At the DFT-r2SCAN level, Bi substituting for As (next to 4 Ga) in In2Ga2BAs5 (I-4m2) (1 in 25) shows a unit-cell parameter a of 3.985 angstrom, a lattice constant c of 29.26 angstrom, a ⟨d⟩ from the doped site to its 4 NNs of 2.647 angstrom and a change in average atomic volume of 1.425 %.
According to r²SCAN+rVV10, Sc3Hf3MnTe2 (P-62m) has a magnetic moment of 0.33 μB per atom.
According to DFT-PBEsol, P substituting for Sb (5-fold site) in USb2 (P4/nmm) (1 in 16) has a DOS within ~0.4 eV of E_F of 2.132 states/eV per atom, a spin polarization ratio near the Fermi energy of -0.45 %, a net μ_spin per cell of 0.152 Bohr magnetons and a largest single-site spin moment (m_max) of 1.819 Bohr magnetons.
According to DFT-HSE06, a neutral Sr vacancy defect in strontium calcium zinc silicide (SrCaZn2Si2) (P-3m1) (24-atom supercell, referenced to the pure elements) (remark: doubtful: it includes the strain energy of another functional's geometry) has an E_f of 3.61 eV.